Task: estimate the B2GP-PLYP-D3(BJ)//ωB97X-D3(BJ) result for gaseous Sc(NH2)(OEt)2 (name: amidodiethoxoscandium) (remark: not checked against measurements).
Answer: vertical ionization energy 8.81 eV, adiabatic ionization energy 8.15 eV, adiabatic electron affinity 0.19 eV and anion vertical detachment energy 0.39 eV

Task: estimate the r²SCAN on r²SCAN+rVV10 geometries result for an O atom (bonded to 2 H, and to Co of the surface) of intact adsorbed H2O on uncovered (0001) face of cobalt (coverage 1.19 per nm²).
Answer: Bader charge of O (ground state) -1.25 e, Bader charge of O (with the core hole, counting its charge) -0.98 e and adsorbate's gain of Bader electrons with the core hole (which overstates the charge transfer) 0.52

Task: estimate the r²SCAN+rVV10 result for the etch step (*Ge)2GeF2 → the surface without it + GeF2(g) (GeF2 leaving; once the site has reacted with 1 HF) on Ge(111), with one H on each top Ge atom (1.25 nm² cell) (remark: its k-points omit Γ, so the gap may be too wide).
Answer: highest occupied level of the slab (before the step, relative to vacuum) -5.20 eV, lowest unoccupied level of the slab (before the step, relative to vacuum) -3.65 eV, highest occupied level of the slab (after the step, with any gaseous product gone, relative to vacuum) -4.78 eV and lowest unoccupied level of the slab (after the step, with any gaseous product gone, relative to vacuum) -4.37 eV

Q: What does r²SCAN on HSE06 geometries give for antisite As on the Ga sublattice neighboring a vacant Ga site in zinc-blende GaAs (space group F-43m) (charge -2, spin 1/2, about Cs symmetry, nucleus: Ga with 4 As at 2.45 to 2.46 Å, 10.23 Å from the atom with the most spin, mean of 2 alike)?
A: The net spin on the atom (in its Voronoi cell) is 0.008 electrons.